First-principles data

With rev-vdW-DF2, we obtain for the band of the antisymmetric Mo-Cl stretch of Cl bonded to Mo (the lower in wavenumber of 2 such; one mode per cell) at the reacting site before the step O-MoCl4* + AlMe3 → O-MoMeCl3* + AlMe2Cl (earlier: MoCl5 binds at O-H and loses Cl as HCl) on OH-terminated α-cristobalite SiO2(101) with 4.9 single Si-OH groups per nm² (lateral cell size 1.6 nm²) (remark: not checked against measurements; less sure, as it couples to atoms that were held) an out-of-plane IR intensity per cell of 5.8 km/mol. With DFT (PBEsol), we obtain for the band of the Si-H stretch of SiH bonded to three Si (2 modes per cell) beside the reacting site before the step AsH3(g) → AsH2* + H* (at two bonded surface atoms (bare Ge and bare Ge)) on otherwise H-terminated Si(110) (lateral cell size 1.3 nm²) (remark: not checked against measurements; rough, from few k-points) an IR band intensity per simulation cell (sum over both field directions parallel to the surface) of 150 km/mol. With r2SCAN+rVV10, we obtain for the band of the Hf-O stretch of O bonded to Hf and Mo (mixed with the antisymmetric Hf-N stretch of NH bonded to two Hf and Mo; the higher in wavenumber of 2 such; one mode per cell) at the reacting site after the step N-H* + MoO2Cl2 → N-MoO2Cl* + HCl on aminated m-HfO2(001) carrying 3.8 μ2-NH2 and 3.8 μ2-OH per nm² (lateral cell size 1.1 nm²) (remark: not checked against measurements; the product may have lower forms; less sure, as it couples to atoms that were held) an out-of-plane IR intensity per cell of 0.0 km/mol.